DFT results

A (10-10)-oriented surface of hcp La [P63/mmc] (12.7 Å film) was studied in r2SCAN (remark: doubtful: it includes the strain energy of another functional's geometry), where its surface energy γ equals 0.77 J/m².
A (11-20)-oriented surface of InBP2 [R3m] (5.5 Å film) was studied in RPBE, where its surface energy γ equals 0.01 J/m².
Within PBE, the (010) surface of WNbO4 [Cmmm] (10.6 Å film) (remark: doubtful: it includes the strain energy of another functional's geometry) is found to have a surface energy γ of 1.14 J/m².
A (11-20)-oriented surface of magnesium lead oxide (MgPbO3) [R3c] (5.4 Å film) was studied in PBEsol, where its surface energy γ equals 1.16 J/m².
Within PET-OMat-S (machine-learned potential), a (110)-oriented surface of Fe2NiNO [I4mm] (4.0 Å film) is found to have a surface energy γ of 0.71 J/m².
Within LDA, a (11-20)-oriented surface of Al2NP [R-3m] (7.8 Å film) (remark: doubtful: it includes the strain energy of another functional's geometry) is found to have a surface energy γ of 1.00 J/m².
A (10-10)-oriented surface of iron silicide (FeSi) [P63/mmc] (7.2 Å film) was studied in PBEsol (remark: doubtful: it includes the strain energy of another functional's geometry), where its surface energy γ equals 1.95 J/m².
Within PBEsol, a (11-20)-oriented surface of GeS [R3m] (3.8 Å film) is found to have a surface energy γ of 0.23 J/m².
A (100)-oriented surface of epsilon-Ti2N (7.4 Å film) was studied in PBEsol (remark: doubtful: it includes the strain energy of another functional's geometry), where its surface energy γ equals 3.25 J/m².
Within SevenNet-0 (machine-learned potential), a (10-10)-oriented surface of Sc2Pb intermetallic [P63/mmc] (17.8 Å film) is found to have a surface energy γ of 1.05 J/m².
Within MACE-MPA-0 (machine-learned potential), a (010)-oriented surface of scandium copper indium oxide (ScCu2InO4) [C2/m] (4.8 Å film) is found to have a surface energy γ of 0.99 J/m².
Within PBEsol, a (11-20)-oriented surface of titanium molybdenum nitride (TiMoN2) [P-6m2] (8.5 Å film) is found to have a surface energy γ of 2.92 J/m².
A (010)-oriented surface of bismuth selenide (Bi2Se3) [Pnma] (8.2 Å film) was studied in r2SCAN (remark: doubtful: it includes the strain energy of another functional's geometry), where its surface energy γ equals 0.27 J/m².
A (100)-oriented surface of Si2CGe [Pmn21] (5.0 Å film) was studied in PBEsol (remark: doubtful: it includes the strain energy of another functional's geometry), where its surface energy γ equals 1.17 J/m².
The (001) surface of WMo2 [Fmmm] (13.3 Å film) was studied in LDA (remark: doubtful: it includes the strain energy of another functional's geometry), where its surface energy γ equals 3.27 J/m².
The (10-10) surface of B6N3As2P [P31m] (8.9 Å film) was studied in PBE, where its surface energy γ equals -1.03 J/m².
Within MACE-MPA-0 (machine-learned potential), the (10-10) surface of Nb2CO [R-3m] (3.7 Å film) is found to have a surface energy γ of 2.01 J/m².
A (100)-oriented surface of gallium antimonide (GaSb) [I-4m2] (13.6 Å film) was studied in LDA (VWN) (remark: doubtful: it includes the strain energy of another functional's geometry), where its surface energy γ equals 0.51 J/m².
The (110) surface of HfZrN2 [P4/mmm] (4.5 Å film) was studied in PBE (remark: doubtful: it includes the strain energy of another functional's geometry), where its surface energy γ equals 1.45 J/m².
The (010) surface of Al4As3Sb [Cm] (8.3 Å film) was studied in PBE, where its surface energy γ equals 0.61 J/m².
Within PBEsol, a (010)-oriented surface of barium zirconium iron phosphide (BaZrFe4P4) [C2/m] (7.7 Å film) (remark: doubtful: it includes the strain energy of another functional's geometry) is found to have a surface energy γ of 1.66 J/m².
A (010)-oriented surface of hafnium zirconium titanium nitride (HfZrTiN3) [Imm2] (4.5 Å film) was studied in r2SCAN+rVV10, where its surface energy γ equals 1.84 J/m².
A (001)-oriented surface of Al2Cu intermetallic [Immm] (4.1 Å film) was studied in PW91 (remark: doubtful: it includes the strain energy of another functional's geometry), where its surface energy γ equals 0.95 J/m².
A (110)-oriented surface of Pt3Cu intermetallic [Pmmm] (9.0 Å film) was studied in WC (remark: doubtful: it includes the strain energy of another functional's geometry), where its surface energy γ equals 1.97 J/m².